GdCo₃B₂ in P6/mmm, no. 191, +1.5% uniaxial strain parallel to [0001] / DFT-r2SCAN / DOS near EF (about ±0.2 eV) 0.464 states/eV per atom / spin polarization near the Fermi level -21.53 % / largest on-site spin moment 6.788 μB
TaSiC₂ in P3m1, no. 156 / DFT-PBEsol / formation enthalpy 0.02 eV/atom
ordered In₀.₇₅Ga₀.₂₅Te, sheet, in-plane strain: +4.5%, biaxial / TPSS / CBM depth below vacuum 4.58 eV
RbFe₂S₃ in Cmcm, no. 63, +1.6% uniaxial strain parallel to [100] / DFT-PBEsol / DOS near EF (about ±0.4 eV) 0.653 states/eV per atom / spin polarization near the Fermi level -7.39 % / largest on-site spin moment 0.334 μB
ordered In₀.₂₅Ga₀.₇₅P₀.₅As₀.₅ in Pmm2, no. 25, (001) plane strained biaxially by +1%, remaining dimensions unchanged / GLLB-SC / hole effective mass (harmonic mean over directions) 0.154 m_e
Pt₃PdGeSi₃ in Pm, no. 6, -2% uniaxial strain parallel to [100] / DFT (LDA) / lattice parameter along the a axis 5.459 Å / unit-cell parameter b 3.616 Å / lattice parameter c 5.989 Å / crystallographic density Dx 11.92 g/cm^3 / average distance from each atom to its closest neighbor 2.412 Å / d_min(Pt–first shell) 2.391 Å
wurtzite zinc(II) oxide in P6₃mc, no. 186 / DFT (LDA) (remark: doubtful: it includes the strain energy of another functional's geometry) / relative energy vs. the P42/mnm polymorph -37.21 meV/atom
beta-indium monoselenide in P6₃/mmc, no. 194, biaxially strained by +1.5% in the (0001) plane / PBE+D3(BJ) / total energy per atom referenced to zero strain 2.752 meV/atom / average of the two in-plane principal stresses (tension taken as positive) 1.054 GPa
NaO (sodium peroxide) in Immm, no. 71 / DFT-PBE / lattice parameter along the a axis 3.623 Å / unit-cell parameter b 4.904 Å / lattice parameter c 6.144 Å / crystallographic density Dx 2.373 g/cm^3 / average distance from each atom to its closest neighbor 1.957 Å / d_min(O–first shell) 1.542 Å; vs experimental value: NaO (hexagonal, P-62m): density = 2.55 g/cm³
ordered Sn₀.₇₅Si₀.₂₅C in P-43m, no. 215, (001) plane strained biaxially by +1.6%, remaining dimensions unchanged / DFT (LDA) / electron effective mass m* 0.44 m_e
Ga₆SbAs₅ in P3m1, no. 156, biaxially strained by +4.5% in the (11-20) plane / DFT-PBEsol / lattice parameter along the a axis 4.178 Å / lattice parameter c 21.02 Å / crystallographic density Dx 4.951 g/cm^3 / average distance from each atom to its closest neighbor 2.521 Å / d_min(Sb–first shell) 2.615 Å / longest center-to-vertex distance in the Sb coordination polyhedron 2.765 Å
ordered KAgSi₀.₅Ge₀.₅O₃ in C2, no. 5 / DFT-HSE06 / theoretical band gap 2.69 eV